bare Mo(110) surface, Cl atom (bonded to 3 Mo of the surface; one of 2 alike) of reacted TiCl4 (split into Cl2Ti (on Mo) and 2 × Cl (on Mo)), at a coverage of 0.89/nm² by r2SCAN on r2SCAN+rVV10 geometries (remark: other products may be lower) => Bader atomic charge q(Cl) in the electronic ground state -0.67 e, atoms-in-molecules (AIM) charge on Cl with the core vacancy present and its charge counted -0.14 e, number of electrons gained by the adsorbate on core-hole formation from Bader analysis, which overestimates the charge transfer 0.55
α-cristobalite SiO2(101) slab with single (Q3) silanols at a coverage of 4.9 nm⁻², Cl atom (in Cl3H2HfO2Y; bonded to Hf; accepting an H bond from O; one of 3 alike) of the adsorbed product of the step Y-O-H* + HfCl4 → Y-O-HfCl3* + HCl (earlier: YCp3 binds at O-H and loses Cp as CpH, then H2O replaces the grafted group's Cp with OH, releasing CpH (twice)), at a coverage of 0.61/nm² by r2SCAN on r2SCAN+rVV10 geometries (remark: one OH had gained or lost an atom beforehand, which the equation doesn't show; the product may have lower forms) => Bader atomic charge q(Cl) in the electronic ground state -0.64 e, atoms-in-molecules (AIM) charge on Cl with the core vacancy present and its charge counted 0.10 e, number of electrons gained by the adsorbate on core-hole formation from Bader analysis, which overestimates the charge transfer 0.08, highest minus lowest initial-state Cl 2p3/2 core-level shift (CLS) among like atoms 0.44 eV
HfO2(-111) (monoclinic, clean surface), Cl atom (bonded to Hf, and to 2 Hf of the surface) of intact adsorbed HfCl4, at a coverage of 0.76/nm² by r2SCAN on r2SCAN+rVV10 geometries (remark: partly dissociated, with a bond stretched by over 18%) => Bader atomic charge q(Cl) in the electronic ground state -0.72 e, atoms-in-molecules (AIM) charge on Cl with the core vacancy present and its charge counted 0.00 e, number of electrons gained by the adsorbate on core-hole formation from Bader analysis, which overestimates the charge transfer 0.20
Si(111), with one H on each top Si atom, Cl atom (in ClMoO2; bonded to Mo) of the adsorbed product of the step Si-H* + MoO2Cl2 → Si-MoO2Cl* + HCl, coverage 0.87 per nm² by r2SCAN on r2SCAN+rVV10 geometries (remark: the product may have lower forms) => Bader atomic charge q(Cl) in the electronic ground state -0.51 e
β-Si3N4(0001) with 6.0 NH2 and 6.0 NH per nm², Cl atom (bonded to Ga; accepting an H bond from N; one of 3 alike) of intact adsorbed GaCl3, coverage 0.67 per nm² by r2SCAN on r2SCAN+rVV10 geometries => Bader atomic charge q(Cl) in the electronic ground state -0.62 e, atoms-in-molecules (AIM) charge on Cl with the core vacancy present and its charge counted 0.10 e, number of electrons gained by the adsorbate on core-hole formation from Bader analysis, which overestimates the charge transfer 0.13, highest minus lowest initial-state Cl 2p3/2 core-level shift (CLS) among like atoms 0.19 eV
bare Ru(0001) surface, Cl atom (in Cl2Si; bonded to Si) of reacted Si2Cl6 (split into ClSi (on Ru), 3 × Cl (on Ru) and Cl2Si (on Ru)), at a coverage of 0.99/nm² by r2SCAN on r2SCAN+rVV10 geometries (remark: other products may be lower) => Bader atomic charge q(Cl) in the electronic ground state -0.74 e, atoms-in-molecules (AIM) charge on Cl with the core vacancy present and its charge counted -0.06 e, number of electrons gained by the adsorbate on core-hole formation from Bader analysis, which overestimates the charge transfer 0.95
elemental tantalum in Im-3m, chlorine diffusing interstitially, at the highest-energy saddle point for 3D diffusion, Cl coordinated by 8 Ta by r2SCAN => QTAIM atomic charge q(Cl) -1.15 e, Bader atomic volume of chlorine 15.0 Å3
H-terminated Si0.5Ge0.5(100)-(2×1) (one H per dimer atom), Cl atom (in Cl2Si; bonded to Si; one of 2 alike) of reacted SiCl2 (inserted into a surface Ge-Si bond), at a coverage of 0.82/nm² by r2SCAN on r2SCAN+rVV10 geometries (remark: one random arrangement of the alloy; other products may be lower) => Bader atomic charge q(Cl) in the electronic ground state -0.75 e, atoms-in-molecules (AIM) charge on Cl with the core vacancy present and its charge counted -0.02 e, number of electrons gained by the adsorbate on core-hole formation from Bader analysis, which overestimates the charge transfer 0.61
excess chlorine atom in a-Ta2N, in one cell, at the highest saddle of the easiest endless path, with nearby atoms Ta 2.34, Ta 2.38, Ta 2.46, Ta 2.48, Ta 2.57, N 2.68, Ta 2.77, Ta 2.89 Å away by r2SCAN (remark: a learned potential made the glass) => Bader charge Q_B of chlorine -1.05 e, rough estimate of the partial volume of chlorine 17.2 Å3, max. displacement u_max of the host atoms (reached by Ta) 0.71 angstrom
titanium trialuminide in I4/mmm, Cl trapped at a vacancy of Al, energetically preferred site on the aluminum sublattice, chlorine adjacent to 4 Ti and 8 Al by r2SCAN => QTAIM atomic charge q(Cl) -1.01 e, Bader atomic volume of chlorine 18.3 Å3
zinc telluride in F-43m, Cl on Te's site at the intrinsic stacking fault on (111), net charge +1 e by r2SCAN => Bader charge of Cl at the site nearest the fault plane -0.69 e, nearest-neighbor distance of Cl on the site nearest the fault plane 2.591 angstrom, Bader charge of Cl far from the fault -0.69 e, d_NN(Cl) far from the fault 2.604 angstrom
bare Ir(111) surface, Cl atom (bonded to Mo, and to Ir of the surface; Cl-Mo 2.41 Å, Cl-surface Ir 2.39 Å; one of 2 alike) of intact adsorbed MoCl5, at a coverage of 0.98/nm² by r2SCAN on r2SCAN+rVV10 geometries (remark: may be in another magnetic state) => Bader atomic charge q(Cl) in the electronic ground state -0.40 e, atoms-in-molecules (AIM) charge on Cl with the core vacancy present and its charge counted 0.02 e, number of electrons gained by the adsorbate on core-hole formation from Bader analysis, which overestimates the charge transfer 0.75
bare RuAl(110), Cl atom (bonded to Si; one of 2 alike) of intact adsorbed SiCl2, coverage 1.00 per nm² by r2SCAN on r2SCAN+rVV10 geometries (remark: at best metastable, as a reacted form is lower) => Bader atomic charge q(Cl) in the electronic ground state -0.75 e, atoms-in-molecules (AIM) charge on Cl with the core vacancy present and its charge counted -0.08 e, number of electrons gained by the adsorbate on core-hole formation from Bader analysis, which overestimates the charge transfer 0.75
OH-terminated amorphous InGaZnO4 (6.9 OH nm⁻²), Cl atom (bonded to Mo) of intact adsorbed MoO2Cl2, at a coverage of 0.86/nm² by r2SCAN on r2SCAN+rVV10 geometries (remark: one small patch, and a learned potential made the glass; the surface is metastable, as it has a lower form; partly dissociated, with a bond stretched by over 18%; at best metastable, as a reacted form is lower; a bond of the surface opens) => Bader atomic charge q(Cl) in the electronic ground state -0.56 e, atoms-in-molecules (AIM) charge on Cl with the core vacancy present and its charge counted 0.09 e, number of electrons gained by the adsorbate on core-hole formation from Bader analysis, which overestimates the charge transfer 0.29
clean CoSi2(111) surface with Si–Co–Si trilayer termination, Cl atom (in Cl3Ti; bonded to Ti, and to Si of the surface; one of 2 alike) of reacted TiCl4 (split into Cl3Ti (on Co and Si) and Cl (on Co and Si)), at a coverage of 0.91/nm² by r2SCAN on r2SCAN+rVV10 geometries (remark: other products may be lower) => Bader atomic charge q(Cl) in the electronic ground state -0.69 e, atoms-in-molecules (AIM) charge on Cl with the core vacancy present and its charge counted -0.08 e, number of electrons gained by the adsorbate on core-hole formation from Bader analysis, which overestimates the charge transfer 0.57
PtAl2 in Fm-3m, interstitial Cl, most stable site, Cl next to 3 Pt and 4 Al, host Al displaced off the lattice sites by r2SCAN => QTAIM atomic charge q(Cl) -0.70 e, Bader atomic volume of chlorine 19.2 Å3